DFT results

Task: estimate the ωB97X-D3(BJ) result for gaseous ZrF4(PH3)⁺ (doublet, in loosely held pieces, cation of: tetrafluoro(phosphine)zirconium).
Answer: Hirshfeld charge on Zr 1.13 e, lowest net atomic charge on F from Hirshfeld population analysis -0.23 e, most positive Hirshfeld charge on a single F atom -0.22 e, integrated spin density on the Zr atom (Hirshfeld partitioning) 0.01, lowest Hirshfeld spin population on a single F atom 0.00 and maximum Hirshfeld N_α − N_β on one F atom 0.08

Task: estimate the ωB97M-V/SMD//B3LYP-D4 result for the Ge(GeH3)(OH)2-GeH3 + HF reaction in water (Ge-Ge cleavage, Ge cluster model) (with 3 extra explicit water molecules and 1 M etchant, via an associative route) (remark: this method missed its lab check; in ωB97M-V/SMD it lies below a neighboring minimum, so is no barrier from that side).
Answer: ΔG‡(TS1) relative to separated reactants (Ge–F formation + 2 H transfers, 25 °C) 55.0 kJ/mol

Q: What does r2SCAN+rVV10 give for one HF molecule in SiO2 (amorphous, low density) (at rest in the lowest-energy site of one cell, centered 2.7 Å from the nearest atom of the pristine glass, shortest contact H–O 1.76 Å) (remark: the glass is a bond-switching model)?
A: The molecular Bader charge is -0.04 e, the molecular bond length is 0.947 angstrom, the max. atomic displ. (host atoms) is 0.05 angstrom and the energy cost of deforming the glass is 0.05 eV.

Q: What does HSE06 on r2SCAN geometries give for a Zn atom (neighbours O at 1.94, 1.99, 2.03 and 2.03 Å; nearest metal Ga at 3.02 Å; 2.9 Å from the defect) at an O vacancy (charge +2; the missing O was bonded to 3 In and 1 Ga; nearest metals Ga at 2.1 Å, In at 2.3 Å, In at 2.4 Å, In at 2.8 Å and Zn at 2.9 Å) in amorphous In-Ga-Zn oxide (In:Ga:Zn = 3:2:1) (remark: such values missed their lab check; a learned potential made the glass; includes a lasting rearrangement of the glass)?
A: The ⁶⁷Zn C_Q is 21.6 MHz and the electric-field-gradient (EFG) asymmetry η is 0.67.

Task: estimate the r2SCAN result for an In atom (with a share of the trapped electrons; neighbours O at 2.04, 2.10 and 2.25 Å; nearest metal Zn at 2.83 Å; 1.65 Å from the defect) at an O vacancy (charge 0; the missing O was bonded to 2 In and 2 Zn; nearest metals In at 1.6 Å, Zn at 1.8 Å, Zn at 2.1 Å, In at 2.3 Å and Ga at 3.7 Å) in amorphous oxide with a metal composition of In:Ga:Zn = 5:1:6 (remark: such values missed their lab check, which had only other elements; a learned potential made the glass).
Answer: QCC C_Q for In-115 310 MHz and electric-field-gradient (EFG) asymmetry η 0.77

Task: estimate the HSE06 ΔSCF on r2SCAN geometries result for an O atom (neighbours Ga at 1.85 Å (which has 4 O), Ga at 1.86 Å (4 O), In at 2.14 Å (5 O)) in reduced-density amorphous InGaZnO4 (ρ = 5.24 g cm⁻³) (melt-quench model no. 7, without defects) (remark: not checked against measurements; a learned potential made the glass).
Answer: O 1s BE shift vs. mean O BE of the defect-free film 0.26 eV

Task: estimate the scalar-relativistic PBE0 result for an isolated neutral C–Lu atom pair (energies in the center-of-mass system, collision at zero impact parameter, lowest state found) (remark: not checked against measurements).
Answer: classical turning point at 1000 eV 0.4333 angstrom and classical turning point at 3000 eV 0.2875 angstrom

Q: What does r2SCAN+rVV10 give for one He atom in amorphous-phase Al3O3N (diffusion bottleneck of a single cell, ring with 4 Al, 1 N and 3 O, center 1.7 Å from the nearest atom of the guest-free host, shortest contact d(He–Al) = 1.87 Å) (remark: not checked against measurements; a learned potential made the glass)?
A: The activation energy of permeability (peak of the lowest-barrier path across the glass, gas-phase reference) is 1.88 eV, the overall diffusion barrier along the optimal minimum-energy path (MEP) through the glass, referenced to the lowest-energy site is 1.55 eV and the ZPE correction to the permeation barrier is 0.10 eV.

Task: estimate the rev-vdW-DF2//r2SCAN+rVV10 result for the reaction RuO4 → RuO3* + O* at a full inhibitor layer of trimethoxy(phenyl)silane (bound by SiPh(OMe)3 → SiC8H11O2* + CH3O*; 1.1 per nm²), less one molecule per cell, on TiN(100) (clean surface) (supercell area of 1.78 nm²) (remark: not checked against measurements; other bonds change too).
Answer: reaction energy to the adsorbed products, relative to the separated reactants -7.83 eV

Task: estimate the r2SCAN+rVV10 result for polar orthorhombic (Pca21) HfO2 with Sc on 9.38% of the cation sites and P on 9.38% of the cation sites (stress-free, one quasi-random Hf26Sc3P3O64 cell).
Answer: effective coordination number of scandium 6.1, d_mean(Sc), bond length 2.139 angstrom, effective coordination number of hafnium 6.3, d_mean(Hf), bond length 2.113 angstrom, effective coordination number of phosphorus 4.0 and d_mean(P), bond length 1.564 angstrom

Task: estimate the optB88-vdW//rev-vdW-DF2 result for AlHBr2 adsorbed on W(110) (remark: the same calculation in rev-vdW-DF2 missed its lab check; some starts fell apart, so it may be short-lived).
Answer: binding energy to the surface (negative if bound) -2.90 eV and formation energy referenced to solid Al and gas-phase HBr and H2 -4.78 eV

Q: What does CCSD(T)//ωB97X-D3(BJ) give for the reaction WO2F2(g) + e⁻ → WOF2⁻(g) + O(g) (remark: not checked against measurements)?
A: The thermodynamic threshold energy at 0 K is 5.51 eV.